Simulation summary

## BaCuLa2O5 [I4/mcm]
r2SCAN meta-GGA results
remark: has imaginary modes; without LO-TO splitting
highest phonon wavenumber at q = 0 (without LO–TO splitting): 614 cm^-1

## C4H7KO6 [Cc]
r²SCAN+rVV10 results
remark: without LO-TO splitting
highest phonon wavenumber at q = 0 (without LO–TO splitting): 3491 cm^-1

## CsF6Fe3O6Se2 [P-3m1]
r²SCAN+U results
remark: without LO-TO splitting
highest phonon wavenumber at q = 0 (without LO–TO splitting): 839 cm^-1

## LaTiSbO6 [P312]
r2SCAN meta-GGA results
remark: without LO-TO splitting
highest phonon wavenumber at q = 0 (without LO–TO splitting): 680 cm^-1

## Er2Rh3Si [R-3m]
r2SCAN meta-GGA results
remark: without LO-TO splitting
highest phonon wavenumber at q = 0 (without LO–TO splitting): 353 cm^-1

## HfO6Se2 [P21/c]
r2SCAN meta-GGA results
remark: without LO-TO splitting
highest phonon wavenumber at q = 0 (without LO–TO splitting): 936 cm^-1

## Ag2SnSe2S [Cmc21]
r²SCAN+rVV10 results
remark: without LO-TO splitting
highest phonon wavenumber at q = 0 (without LO–TO splitting): 304 cm^-1

## Ni(HSeO3)2·4H2O [C2/c]
r²SCAN+U+rVV10 results
remark: without LO-TO splitting
highest phonon wavenumber at q = 0 (without LO–TO splitting): 3517 cm^-1

## petalite (AlLiO10Si4)
r2SCAN meta-GGA results
remark: without LO-TO splitting
highest phonon wavenumber at q = 0 (without LO–TO splitting): 1213 cm^-1

## MgSn(SO4)3 [R3c]
r2SCAN meta-GGA results
remark: has imaginary modes; without LO-TO splitting
highest phonon wavenumber at q = 0 (without LO–TO splitting): 1382 cm^-1

## LaAs3O9 [C2221]
r2SCAN meta-GGA results
remark: without LO-TO splitting
highest phonon wavenumber at q = 0 (without LO–TO splitting): 974 cm^-1

## O3PtSr [P63mc]
r2SCAN meta-GGA results
remark: has imaginary modes; without LO-TO splitting
highest phonon wavenumber at q = 0 (without LO–TO splitting): 647 cm^-1

## SrBAsO5 [P3121]
r2SCAN meta-GGA results
remark: has imaginary modes; without LO-TO splitting
highest phonon wavenumber at q = 0 (without LO–TO splitting): 1159 cm^-1

## Cu3KTe2 [C2/m]
r2SCAN meta-GGA results
remark: without LO-TO splitting
highest phonon wavenumber at q = 0 (without LO–TO splitting): 214 cm^-1

## NiO6P2 [C2/c]
r²SCAN+U results
remark: without LO-TO splitting
highest phonon wavenumber at q = 0 (without LO–TO splitting): 1268 cm^-1

## C2H3BF4LiN [P21/c]
r²SCAN+rVV10 results
remark: without LO-TO splitting
highest phonon wavenumber at q = 0 (without LO–TO splitting): 3148 cm^-1